Simulation summary

ScGe3 (space group Cmcm), (001) surface, 7.6 Å film by DFT-r2SCAN → theoretical band gap 0.00 eV